First-principles data

r2SCAN run on Os3ScTiZr in P6_3mc, #186 finished: formation energy = -0.51 eV/atom
r2SCAN with HSE06 band edges run on K on SiGe (110) finished: electron barrier = 0.793 eV, hole barrier = 0.241 eV
r2SCAN+rVV10 run on Au (100) (Fm-3m) deposited on ZrSiO4 (110) (I4_1/amd) (remark: this method failed a lab check: work of separation) finished: work of separation = 0.490 J/m²
r2SCAN run on Ta3W2SiB2 in I4cm, (001) surface, another cut finished: surface energy = 3.22 J/m2
r2SCAN+rVV10 run on Mo (100) (Im-3m) deposited on TaN (100) (Fm-3m) finished: work of separation = 5.67 J/m², shortest distance across = 2.15 Å, contact potential = 0.784 eV
r2SCAN+rVV10 with HSE06 band edges run on As2Te3 (201) (C2/m) on SnF3 (100) (Fm-3m) finished: valence offset (film less substrate) = 2.41 eV, conduction offset (film less substrate) = -0.897 eV
r2SCAN+rVV10 with HSE06 band edges run on ZnF2 (100) (P4_2/mnm) on MgWO4 (010) (P2/c) finished: valence offset (film less substrate) = -0.907 eV, conduction offset (film less substrate) = 0.433 eV
HSE06+SOC run on In0.25Ga0.75N/Al0.125Ga0.875N on GaN(0001) finished: electron barrier from the first layer into the second = 0.798 eV, calculated first layer's gap = 2.30 eV, calculated second layer's gap = 3.47 eV
r2SCAN+rVV10 with HSE06 band edges run on TaC (100) (Fm-3m)/MgO (100) (Fm-3m) stack (remark: this method failed a lab check: a barrier's change between two metals on one substrate) finished: electron barrier = 3.02 eV, hole barrier = 3.67 eV
r2SCAN+rVV10 run on Pt (110) (Fm-3m) deposited on Nb2Se3 (10-1) (P2_1/m) finished: work of separation = 1.73 J/m², shortest distance across = 2.34 Å, contact potential = 0.608 eV
r2SCAN+rVV10 run on HfRu (100) (Pm-3m) deposited on WO3 (001) (P4/nmm) (remark: this method failed a lab check: work of separation) finished: work of separation = 2.66 J/m²
r2SCAN run on Cr3O4Zn in Cm, #8, (001) slab (remark: perhaps lowered by a distortion) finished: surface energy = 0.69 J/m2